With BEEF-vdW, we obtain for La2ZrTaGe2 in Immm a volume of 24.6 Å3/atom.

Calculations on B20 FeSi (biaxial ε_∥ = +1%, (001) plane) with DFT (r2SCAN) yield a volume of 10.8 Å3/atom.

With vdW-DF3-opt1, we obtain for Pb2Cd2S3Te in Pm a volume of 29.4 Å3/atom.

With vdW-DF-cx, we obtain for orthorhombic BeHg3S2Se2 in #42 a volume of 23.9 Å3/atom.